DFT results

With r²SCAN, we obtain for tetragonal La2IrPd3As4 (P-4m2, no. 115) a Pd 4d PDOS per atom integrated over occupied states of 9.1, a Pd 4d-band center vs. EF (occupied states) of -3.85 eV, an As 4s PDOS per atom integrated over occupied states of 1.6, an As 4s-band center vs. EF (occupied states) of -11.72 eV, an As 4p PDOS per atom integrated over occupied states of 3.5 and an As 4p-band center vs. EF (occupied states) of -4.17 eV.
Calculations on orthorhombic CaLa2PtAl3Ge2 (Amm2, no. 38) with r²SCAN yield a L* value of 78, a CIELAB a* of 0.00, a b* value of 0.00 and a CIELAB chroma of 0.00.